Calculated properties

According to SevenNet-l3i5 (machine-learned potential), the (1 1 0) surface of MgRh5Ta4 (P4/mmm) (thickness t = 8.2 Å) has a specific surface energy of 1.43 J m-2.
According to GGA-PBEsol, the (0 1 0) surface of Ba3CuIn (C2/m) (thickness t = 8.6 Å) has an electron work function of 2.21 eV.
According to GGA-PBEsol, a (100)-oriented slab of F2HTl (film thickness ~9 Å, plane indexed on the ordered lattice, Cl replacing the outermost F atoms) has an ionization potential of 7.21 eV.
At the GGA-PBEsol level, the (110) surface of HfZr2CN2 (I4/mmm) (6.9 Å film) shows a specific surface energy of 1.70 J m-2.
According to r²SCAN, the (1 0 0) surface of Ir8Pt (I4/mmm) (thickness t = 16.3 Å) has an average distance from each atom to its closest neighbor of 2.648 Å, an extent of the slab's atomic coordinates along the surface normal of 14.72 Å and a separation of the closest pair of atoms of 2.586 Å.
At the MS-B86bl level, Mg4AlSn (P4/mmm) (remark: doubtful: it includes the strain energy of another functional's geometry) shows a formation energy from the elements of -0.01 eV/atom.
At the HSE06 level, Al3AsGa3Sb5 (Pm) shows a calculated largest spacing between adjacent energy levels near the Fermi level of 0.968 eV and a calculated gap between the highest occupied and lowest unoccupied levels of 0.968 eV.
According to GGA-PBEsol, a (10-10) film of Y3PdAl3Si2 (about 12 Å thick (on the ordered crystal's own axes), with Gd for the outermost Y) has a density of states within about 0.2 eV of the Fermi energy of 0.379 states/eV per atom, a spin polarization near the Fermi level of -18.99 % and a maximum atom-resolved spin moment of 6.986 Bohr magnetons.
At the r²SCAN+D4 level, the (11-20) surface of As2BaCa (P-6m2) (thickness t = 14.2 Å) shows a specific surface energy of 0.86 J m-2.
According to HSE06, Va_O[0] (next to 2 Hf) in Hf2O6SnSr (R3) (30-atom simulation cell, with respect to the elemental phases) has a defect formation enthalpy ΔHf of 6.41 eV.
According to SevenNet-l3i5 (machine-learned potential), Mo4Nb5 (I4/mmm) has a stiffness matrix element C44 of 21.82 GPa, a Poisson's ratio (Hill) of 0.430, an aggregate compressional wave velocity VP of 5.203 km/s, a transverse wave speed cT in a polycrystalline solid of 1.823 km/s and a θD^el of 239.4 K.
At the rVV10 level, a 2D sheet of STeW (Pmma) (number of layers: 3) shows an ionization potential of 4.88 eV.
According to r²SCAN, the (1 1 0) surface of C49 Si2Ti (Cmcm) (thickness t = 13.6 Å) has a specific surface energy of 1.96 J m-2.
At the HSE06 level, As substituting for Sb in Ca2ScSbO6 (P21/c) (1 in 4) shows a calculated largest spacing between adjacent energy levels near the Fermi level of 5.462 eV and a calculated gap between the highest occupied and lowest unoccupied levels of 5.462 eV.
At the LDA level, Cu_V[0] in Al2Cu5V (Pmmm) (32-atom simulation cell, with respect to the elemental phases) (remark: doubtful: it includes the strain energy of another functional's geometry) shows a defect formation enthalpy ΔHf of -0.14 eV.
According to HSE06, Al2GaIn2N7Sc2 (Cm) has a mean atomic volume of 10.6 Å³/atom.
According to r²SCAN+SOC, the (1 0 0) surface of La3Sb2Sn (Immm) (thickness t = 9.0 Å) has a specific surface energy of 0.93 J m-2.
According to GGA-PBEsol, the (1 0 0) surface of Ga2IrPdSr (P4/nmm) (thickness t = 6.5 Å) has a specific surface energy of 1.14 J m-2.
At the r²SCAN level, the (1 0 0) surface of Ag5Au4 (I4/mmm) (thickness t = 8.6 Å) shows a density of states within about 0.2 eV of the Fermi energy of 0.282 states/eV per atom.
At the r²SCAN+D3(BJ)-ATM level, Au3SnSr2Zn4 (P-4m2) shows a density of states within about 0.4 eV of the Fermi energy of 0.407 states/eV per atom.
At the OFR2 level, Sn_V in O4VY (I4_1/amd) (1 out of 6) (remark: doubtful: it includes the strain energy of another functional's geometry) shows an energy of substitution of 7.03 eV.
According to GGA-PBEsol, the (0 1 0) surface of Co4NiPd (Amm2) (thickness t = 6.4 Å) has an electron work function of 4.60 eV.
At the HSE06 level, the (010) surface of PdNiGe2 (P21/m) (3.5 Å film) (remark: doubtful: it includes the strain energy of another functional's geometry) shows a specific surface energy of 1.24 J m-2.
According to GGA-PBEsol, the (1 1 1) surface of Sn3U (Pm-3m) (thickness t = 5.2 Å) (remark: not the ground state) has a spin polarization near the Fermi level of 61.23 %.